Calculated properties

crystal, symmetry, system, method, remark, result
WTa3Se8, P-6m2, -, mBEEF, -, average DOS within approximately ±0.4 eV of the Fermi level 0.506 states/eV per atom
ZrSeTe, C2/m, -, rev-vdW-DF2, doubtful: it relaxed to a cell whose proportions differ from the given one's by over 8%, average DOS within approximately ±0.4 eV of the Fermi level 0.231 states/eV per atom
FeRh2Te4, P-1, -, HISS, -, average DOS within approximately ±0.4 eV of the Fermi level 0.292 states/eV per atom; largest local magnetic moment (spin contribution) 2.754 Bohr magnetons
ScAuAl, P-62c, (10-10) plane strained biaxially by -0.8%, DFT (PBEsol), -, average DOS within approximately ±0.4 eV of the Fermi level 0.440 states/eV per atom; average in-plane stress (tensile positive) -1.486 GPa
Ca2In, Pnma, -, DFT-LDA, -, average DOS within approximately ±0.4 eV of the Fermi level 0.800 states/eV per atom
Co2Cu5Ni5, C2/m, +1.5% biaxial (001) strain at constant perpendicular cell length, HSE06 hybrid DFT, "doubtful: the average over energy may be far from the value at the Fermi level itself, and can even change the other way", average DOS within approximately ±0.4 eV of the Fermi level 0.271 states/eV per atom
TaNbSi2P2, Pm, -, HISS, -, average DOS within approximately ±0.4 eV of the Fermi level 0.292 states/eV per atom
CoNi6Cu5, Immm, -, r2SCAN meta-GGA, -, average DOS within approximately ±0.4 eV of the Fermi level 0.926 states/eV per atom; spin polarization near the Fermi level -61.50 %; largest local magnetic moment (spin contribution) 2.162 Bohr magnetons
MoReS2Te2, Imm2, +0.8% biaxial strain in the (001) plane, r2SCAN meta-GGA, -, average DOS within approximately ±0.4 eV of the Fermi level 0.419 states/eV per atom; strain energy per atom 0.793 meV per atom; average in-plane stress (tensile positive) 0.694 GPa
Pd8Sn2Bi, C2/m, -, DFT (PBEsol), -, average DOS within approximately ±0.4 eV of the Fermi level 0.472 states/eV per atom
Ni12AlSi3, P4/mmm, +3% uniaxial strain along [001], HSE06 hybrid DFT, -, average DOS within approximately ±0.4 eV of the Fermi level 0.518 states/eV per atom; strain energy per atom 4.450 meV per atom; uniaxial stress (tension positive) 5.107 GPa
Mo2WPt6Cu3, Cmmm, -2% biaxial strain in the (001) plane, r2SCAN meta-GGA, -, average DOS within approximately ±0.4 eV of the Fermi level 0.527 states/eV per atom; strain energy per atom 13.22 meV per atom; average in-plane stress (tensile positive) -7.804 GPa